When MoO2Cl2 adsorbed on clean molybdenum (110) surface (1.12 nm² cell) is calculated with transition-state theory on rev-vdW-DF2//r²SCAN+rVV10 (remark: this method missed its lab check on desorption; a structure isn't fully relaxed; the adsorbed molecule has a nearly broken bond), the Arrhenius desorption activation energy of the intact molecule at 250 °C is 4.46 eV, the 150 °C rate constant for desorption as the intact molecule, as log10(k/s⁻¹) is -35.2, the 250 °C rate constant for desorption as the intact molecule, as log10(k/s⁻¹) is -25.1, the 350 °C rate constant for desorption as the intact molecule, as log10(k/s⁻¹) is -18.2 and the 450 °C rate constant for desorption as the intact molecule, as log10(k/s⁻¹) is -13.2.
When HfCl4 adsorbed on a full inhibitor layer of tris(dimethylamino)(methyl)silane (bound by SiMe(NMe2)3 + H* → SiC5H15N2* + C2H7N; 1.4 per nm²) on amorphous SiO2 with 4.1 OH per nm² (1.45 nm² cell) is calculated with transition-state theory on rev-vdW-DF2//r²SCAN+rVV10 (remark: not checked against measurements; one patch of a glass that a learned potential made; the slab has a lower form; with estimated vibrations), the Arrhenius desorption activation energy of the intact molecule at 250 °C is 0.57 eV, the 150 °C rate constant for desorption as the intact molecule, as log10(k/s⁻¹) is 10.4, the 250 °C rate constant for desorption as the intact molecule, as log10(k/s⁻¹) is 11.7 and the 350 °C rate constant for desorption as the intact molecule, as log10(k/s⁻¹) is 12.6.